Crystal, Symmetry, System, Functional, Remark, Result
LiAgAl₂Sn₂Se₈, "Imm2, No. 44", -, HSE06 hybrid DFT, -, calculated Eg (direct) 0.893 eV; median of the optical transition energies 5.351 eV
LiTiIrSi, "F4̄3m, No. 216", -, MACE-MPA-0 (machine-learned potential), -, E_form -0.80 eV atom⁻¹
Sr₄ZnCd, "P4/nmm, No. 129", with the lattice vectors of Ba₄ZnCd, DFT (PBEsol), -, N(E) within ~0.4 eV of EF 0.947 states/eV per atom
Ba5In, P4/mmm, -, r2SCAN meta-GGA, -, B0 10 GPa
B7P4Sb3, R3m, -, MACE-MPA-0 (machine-learned potential), -, "c44 56.58 GPa; Poisson's ratio (Voigt–Reuss–Hill average) 0.311; empirically estimated Vickers hardness 8.903 GPa; longitudinal wave speed cL in a polycrystal 6.847 km/s; speed of sound (shear waves, polycrystal) 3.587 km/s; Debye temperature derived from elastic moduli 488.5 K"
InGa₃P₃As, "R3m, No. 160", -, SCAN, -, calculated Eg (direct) 0.606 eV
HfSi4C4Sn, Cm, -3% biaxial strain in the (001) plane, r2SCAN meta-GGA, -, atomic volume 13.3 Å³/atom
Zr₃TaMn₈, "R3m, No. 160", spin-restricted, DFT (PBEsol), -, N(E) within ~0.4 eV of EF 1.494 states/eV per atom; E − EFM (FM-initialized reference) 23.75 meV per Mn atom
TaCo₂Al₅, "I4/mmm, No. 139", at p = 3 GPa, r²SCAN+rVV10, -, N(E) within ~0.2 eV of EF 0.149 states/eV per atom
Li₃MgIr₄Zn₄, "Cm, No. 8", -, r2SCAN meta-GGA, -, calculated band gap Eg 0.00 eV
CsScSe₂, "C2/c, No. 15", -, SevenNet-l3i5+D3(BJ) (machine-learned potential), -, lowest zone-center optical phonon frequency (negative if imaginary) 22.58 1/cm
Ag2CuIn2, I4/mmm, -, DFT-LDA, -, N(E) within ~0.2 eV of EF 0.355 states/eV per atom
Zr₄CrN₅, "R3̄m, No. 166", +3.6% uniaxial strain parallel to [0001], TASK, -, N(E) within ~0.2 eV of EF 0.303 states/eV per atom; spin polarisation near the Fermi level -2.36 %; maximum local spin moment 2.876 μ_B
La₂Ir₂Ag, "Cmmm, No. 65", -, MACE-MPA-0 (machine-learned potential), without LO-TO splitting, highest phonon wavenumber at q = 0 (without LO–TO splitting) 138 1/cm
CH₇N₇O₄, "Pc, No. 7", "(001) biaxial strain, ε = +1.5%", r²SCAN+D3(BJ), -, calculated band gap Eg 2.73 eV
ZrHf2TaSi4, Pmmm, -, DFT (PBEsol), -, N(E) within ~0.2 eV of EF 0.511 states/eV per atom